DFT results

| formula | symmetry | theory | result |
|---|---|---|---|
| Na3UI2Br6 | C2/m, No. 12 | hybrid DFT (HSE06) | computed minimum direct band gap 1.61 eV |
| sodium mercury indium bromide Na2HgIn2Br6 | C2/m, No. 12 | hybrid DFT (HSE06) | computed minimum direct band gap 2.66 eV; computed SOC-corrected band gap 2.67 eV; computed minimum vertical band gap in the presence of SOC 2.67 eV |